First-principles data

amorphous Si55Al45 oxynitride with 28% N
functional: DFT-r2SCAN
remark: a learned potential made the glass
E_form: -2.404 eV per atom

amorphous Ge28Si9Se63
functional: r2SCAN+D3
remark: a learned potential made the glass
E_form: -0.243 eV per atom

amorphous Si92Ti8 oxynitride with 33% N
functional: DFT-r2SCAN
remark: a learned potential made the glass
E_form: -2.216 eV per atom

glassy Si30.6Y5.7Ti1.9O38.3N23.5
functional: DFT-r2SCAN
remark: a learned potential made the glass
E_form: -2.276 eV per atom

glassy GaSiAsTe (atomic ratio Ga:Si:As:Te = 9:8:41:42)
functional: r2SCAN+D3
remark: a learned potential made the glass
E_form: 0.009 eV per atom

glassy Si31.4Al4.7O51.7N12.1
functional: DFT-r2SCAN
remark: a learned potential made the glass
E_form: -2.490 eV per atom

amorphous As27S39.4Se33.6
functional: r2SCAN+D3
remark: a learned potential made the glass
E_form: 0.004 eV per atom

glassy AsTe (atomic ratio As:Te = 16:84)
functional: r2SCAN+D3
remark: a learned potential made the glass
E_form: 0.115 eV per atom

amorphous Si82Al18 oxide
functional: DFT-r2SCAN
remark: a learned potential made the glass
E_form: -2.929 eV per atom

glassy GeAsTeSe (atomic ratio Ge:As:Te:Se = 11:47:16.4:25.6)
functional: r2SCAN+D3
remark: a learned potential made the glass
E_form: 0.028 eV per atom

glassy Si27.4Ta5.8Ti3.3O38.7N24.8
functional: DFT-r2SCAN
remark: a learned potential made the glass
E_form: -2.098 eV per atom

glassy GeAsTeSe (atomic ratio Ge:As:Te:Se = 21:9:47.6:22.4)
functional: r2SCAN+D3
remark: a learned potential made the glass
E_form: 0.002 eV per atom